Al₃Pt₂ in P3̄m1, trigonal, free-standing (101̄0) slab, 0.8 nm thick,, 7 atomic layers, both faces Al-terminated; r²SCAN (remark: this method missed its lab check on elements' work functions); work function: 3.87 eV
an adlayer of NH2 on Ir(100), 1.19 nm² cell; rev-vdW-DF2; work function (10.1 per nm²): 3.05 eV; mean Bader charge per adsorbate (10.1 per nm²): -0.31 e; work function (11.8 per nm²): 3.07 eV; mean Bader charge per adsorbate (11.8 per nm²): -0.31 e; work function (13.4 per nm²): 3.15 eV; mean Bader charge per adsorbate (13.4 per nm²): -0.30 e